DFT results

| compound | space group | theory | result |
|---|---|---|---|
| K3Na3VBr8 | R-3m | r2SCAN+U+rVV10 | effective mass of electrons 1.70 m₀ |
| Tl5Nb2Cl12 | C2/m | r2SCAN+rVV10 | average volume of thallium atoms by Bader partitioning 30.9 Å3; average volume of niobium atoms by Bader partitioning 12.7 Å3; average volume of chlorine atoms by Bader partitioning 29.0 Å3 |
| rhombohedral Sc3PuS4 | R-3m, no. 166 | DFT (r2SCAN) | absorptive part of the interband relative permittivity at 0.5 eV 60; absorptive part of the interband relative permittivity at 0.75 eV 46; absorptive part of the interband relative permittivity at 1 eV 23; absorptive part of the interband relative permittivity at 1.25 eV 13; absorptive part of the interband relative permittivity at 1.5 eV 11; absorptive part of the interband relative permittivity at 2 eV 5.7 |
| hexagonal SrMg2Pd3 | P6/mmm, no. 191 | DFT (r2SCAN) | Drude plasma energy ħΩ_p 5.24 eV; square root of the mean-square Fermi velocity 8.09 ×10⁵ m/s; bulk resistivity × electron mean free path 15.3 ×10⁻¹⁶ Ω m²; ω_p,min 4.01 eV; largest principal plasma frequency 7.08 eV; product of resistivity and electron mean free path along the most favourable axis 9.42 ×10⁻¹⁶ Ω m² |
| tetragonal MgCoSn4 | I4/mcm, no. 140 | DFT (r2SCAN) | N_3d(E_F) of Co in states/(eV·Co atom) 0.35; N_5s(E_F) of Sn in states/(eV·Sn atom) 0.072; N_5p(E_F) of Sn in states/(eV·Sn atom) 0.24 |
| monoclinic Zr2Au6Al | C2/m, no. 12 | DFT (r2SCAN) | density of states at the Fermi energy including spin-orbit interaction 0.26 per eV per atom |
| monoclinic Zr2AuAl2 | C2/m, no. 12 | DFT (r2SCAN) | average Zr Bader charge 1.33 e; average Au Bader charge -2.85 e; average Al Bader charge 0.10 e |
| triclinic HoPSeS3 | P-1, no. 2 | r2SCAN+rVV10 | effective mass of electrons 0.83 m₀ |
| Y2Rh4Ga5 | Fmmm | DFT (r2SCAN) | CIE L* 75; redness (a*) -1; b* value 8; chroma C* 8 |
| hexagonal W2MoTe2Se4 | P-6m2, no. 187 | r2SCAN+rVV10 | in-plane (ab) hole effective mass 0.71 m₀ |
| tetragonal MoNi2Ir | I-4m2, no. 119 | DFT (r2SCAN) | real part ε_1 of the complex permittivity for 633 nm light 11; imaginary part of the relative permittivity at 633 nm 37 |
| tetragonal YSc2AgN | P4/mmm, no. 123 | DFT (r2SCAN) | dip position in the reflection spectrum 410 nm; reflectance at the local minimum of the reflection spectrum 33 % |
| Tl2CuBr3Cl | Immm | r2SCAN+rVV10 | nearest-neighbour Cu–Cl distance 2.42 Å; nearest-neighbour Cu–Br distance 2.54 Å; nearest-neighbour Tl–Br distance 3.24 Å |
| C30H22Cl4CuN8O4 | P-1 | r2SCAN+rVV10 | ΔE to next VB (same spin) 0.22 eV; absolute VBM↑–VBM↓ separation 0.06 eV |
| cubic NbCoRhZn | F-43m, no. 216 | DFT (r2SCAN) | unscreened plasma energy of the conduction electrons 2.46 eV; lowest plasmon frequency 15.36 eV; solar absorptivity of the opaque material 45 %; visible light transmission (VLT) through a 10 nm film 15 %; average interband dielectric loss factor ε″ over the 800–2500 nm band 29 |
| cubic Zr2Ni21B6 | Fm-3m, no. 225 | DFT (r2SCAN) | average volume of zirconium atoms by Bader partitioning 12.1 Å3; average volume of nickel atoms by Bader partitioning 10.6 Å3; average volume of boron atoms by Bader partitioning 7.2 Å3 |
| FrTiVF6 | Imma | r2SCAN+U | electron effective mass m_e* along the b direction 2.4 m₀ |
| Zr3PdPt2ZnIn2 | Amm2 | DFT (r2SCAN) | density of electronic states at ε_F 0.29 per eV per atom |
| monoclinic CoCrTe4 | P2/m, no. 10 | r2SCAN+rVV10 | density of electronic states at ε_F 0.50 per eV per atom |
| tetragonal NiRh2Pt | I4/mmm, no. 139 | DFT (r2SCAN) | Ni-projected spin moment magnitude from a calculation with spin-orbit coupling 0.99 Bohr magnetons; Rh-projected spin moment magnitude from a calculation with spin-orbit coupling 0.55 Bohr magnetons; Pt-projected spin moment magnitude from a calculation with spin-orbit coupling 0.27 Bohr magnetons; net spin moment with SOC 2.25 μB per formula unit |
| tetragonal BaAg2In2 | I4/mmm, no. 139 | DFT (r2SCAN) | Ba 5p electron count per atom (filled states) 6.0; occupied Ba 5p band center relative to the Fermi level -13.80 eV; Ag 4d electron count per atom (filled states) 9.8; occupied Ag 4d band center relative to the Fermi level -4.92 eV; In 5s electron count per atom (filled states) 1.4; occupied In 5s band center relative to the Fermi level -5.22 eV |
| triclinic In3AsSe6 | P-1, no. 2 | hybrid DFT (HSE06) | computed E_g (direct) 1.95 eV; computed E_g^SOC 1.41 eV |
| tetragonal Ca5Rh2Au | I4/mcm, no. 140 | DFT (r2SCAN) | Rh 4d electron count per atom (filled states) 9.0; occupied Rh 4d band center relative to the Fermi level -1.80 eV; Au 5d electron count per atom (filled states) 9.9; occupied Au 5d band center relative to the Fermi level -4.71 eV |
| rhombohedral Ge(SO4)2 | R3, no. 146 | hybrid DFT (HSE06) | computed energy gap 5.01 eV |
| trigonal NaLiZnS2 | P3m1, no. 156 | DFT (r2SCAN) | ΔE_f -1.26 eV atom⁻¹ |
| trigonal MgRuF6 | P-31c, no. 163 | DFT (r2SCAN) | ΔE_f -2.67 eV atom⁻¹ |
| tetragonal ZrFe4Zn8 | I4/mmm, no. 139 | DFT (r2SCAN) | V/N 14.1 Å3/atom |
| monoclinic Eu(SO4)Cl | P21/c, no. 14 | DFT (r2SCAN) | site-resolved magnetic moment (Eu) 6.06 Bohr magnetons; site-resolved magnetic moment (Cl) -0.15 Bohr magnetons |
| orthorhombic Ba5Ti2As6 | Pbam, no. 55 | r2SCAN+SOC | valence-band spin splitting 0.00 meV; coefficient α of the SOC-induced valence-band spin splitting 0.00 eV Å; conduction-band spin splitting 0.00 meV; spin-splitting coefficient α for conduction electrons 0.00 eV Å |
| rhombohedral KAsP2O8 | R-3, no. 148 | r2SCAN shifted to the HSE06 gap | direct-transition absorption onset at α = 1 × 10⁴ cm⁻¹ 5.81 eV; computed blueshift of the absorption onset from the bandgap 0.31 eV; direct-transition absorption onset at α = 10 × 10⁴ cm⁻¹ 5.95 eV; α_dir(589 nm) 0.00 per μm; photovoltaic efficiency limit of a 0.5 μm film from direct optical transitions 0.0 % |
| orthorhombic CaPd2P | Cmcm, no. 63 | DFT (r2SCAN) | absorptive part of the interband relative permittivity at 0.5 eV 43; absorptive part of the interband relative permittivity at 0.75 eV 26; absorptive part of the interband relative permittivity at 1 eV 18; absorptive part of the interband relative permittivity at 1.25 eV 18; absorptive part of the interband relative permittivity at 1.5 eV 17; absorptive part of the interband relative permittivity at 2 eV 11 |
| BaMg2Ga2N4 | Cm | DFT (r2SCAN) | average Ba Bader charge 1.40 e; average Mg Bader charge 1.68 e; average Ga Bader charge 1.53 e; average N Bader charge -1.95 e |